First-principles data

* tin(II) oxide (SnO) (space group Pmn2$_{1}$), sheet, 2-layer-thick film: HSE06@PBE ionization potential (IP) 5.78 eV [experiment: SnO (P4/nmm): ionisation energy = 4.65 eV (film, p-type, measured in air, photoelectron spectroscopy in air)]
* H$_{2}$Zn$_{4}$AsPO$_{10}$ (space group P1): MACE-MPA-0 (machine-learned potential) transverse elastic wave velocity in the polycrystal 2.578 km s⁻¹, Debye characteristic temperature from elastic data 375.4 K
* alpha-cristobalite-like carbon dioxide, substitutional Sb on the C site (SbC), x_Sb = 25%: LAK total magnetization of the cell 1 Bohr magnetons, largest atomic spin magnetic moment 0.246 Bohr magnetons
* Ge$_{2}$SSe (space group Pmc2$_{1}$), sheet, 3-layer-thick film: rev-vdW-DF2 (remark: doubtful) electron affinity χ 3.69 eV
* half-Heusler titanium cobalt antimonide, neutral Ti vacancy defect (VTi), 24-atom supercell, referenced to the pure elements: PBEsol ΔE$_{f}$ 4.05 eV
* TiSnS4 (space group P2/m): PBE+D3(BJ) density of states N(E) averaged over approximately E$_{F}$ ± 0.2 eV 0.159 states/eV per atom
* (001) tetragonal γ-lithium aluminium oxide surface, 7.9 Å thick film: LAK computed bandgap energy 4.31 eV
* scandium orthotantalate (ScTaO$_{4}$) (space group C2/c): MACE-MPA-0 (machine-learned potential) mean atomic volume 11.4 Å³/atom
* (11$\bar{2}$0) wurtzite zinc monosulfide surface (space group P6$_{3}$mc), 7.7 Å thick film: PBE+D3(BJ) computed direct band gap 2.672 eV [experiment: bulk ZnS (2H, P63mc): band gap = 3.91 eV (2 K, gap at Gamma)]
* Sb4Ga2Se6Te3 (space group Cm), sheet, 1 layer: PBE+D3(BJ) cleavage energy 0.42 J m⁻²
* PtCuAl$_{4}$ (space group R$\bar{3}$m): r2SCAN+SOC density of states N(E) averaged over approximately E$_{F}$ ± 0.4 eV 0.338 states/eV per atom
* SnSi$_{5}$ (space group P3m1), substitutional Bi on the Sn site (BiSn), 1 in every 4 substituted: PET-OMat-S (machine-learned potential) substitution energy 1.06 eV
* GeSb$_{2}$SeTe$_{3}$ (space group R3m): HSE06 computed direct band gap 0.575 eV
* (001) CrB-type calcium monosilicide surface, 11.7 Å thick film: PBE mean nearest-neighbor separation 2.745 Å, geometric slab thickness excluding atomic radii 10.22 Å, minimum atomic pair distance r$_{min}$ 2.382 Å
* Al$_{7}$P$_{6}$As (space group Cm), neutral Al vacancy defect (VAl) (site 4 of 7), supercell of 42 atoms: HSE06 computed maximum gap around the Fermi energy 1.028 eV, computed HOMO-LUMO gap 0.461 eV, largest atomic spin magnetic moment 0.274 Bohr magnetons
* strontium cerium oxide (SrCeO$_{3}$) (space group P3m1), (11$\bar{2}$0) slab, 3.9 Å thick film: PBE+D3 computed bandgap energy 1.88 eV
* (010) Ga$_{2}$AlAs$_{3}$ surface (space group Cmc2$_{1}$), 10.4 Å thick film: PBEsol E$_{surf}$ 0.59 J m⁻²
* WPtS$_{3}$Te (space group P3m1), neutral Pt interstitial (Pt$_{i}$), 24-atom supercell, referenced to the pure elements: r2SCAN+rVV10 (remark: doubtful: it includes the strain energy of another functional's geometry) ΔE$_{f}$ 0.22 eV
* HfSSe (space group Cm): PBE+D3(BJ) mean interlayer distance 5.957 Å
* In5PAs4 (space group I-4m2), (100) surface, 8.6 Å film: PBEsol electron affinity χ 4.07 eV
* BiAs3Sb4Se6Te6 (space group Pm): PET-OMat-S (machine-learned potential) (remark: doubtful: it includes the strain energy of another functional's geometry) formation energy per atom -0.12 eV atom⁻¹
* SiGe$_{3}$S$_{4}$Se$_{4}$ (space group P1): PET-OMAD-S+D3(BJ) (machine-learned potential) K$_{0}$ 26 GPa
* YScPt2Bi2 (space group P-4m2): PBE0 computed HOMO-LUMO gap 0.000 eV
* PtNiCu$_{2}$ (space group Pmm2): MACE-MPA-0 (machine-learned potential) (remark: without LO-TO splitting) highest Γ-point phonon frequency 225 cm-1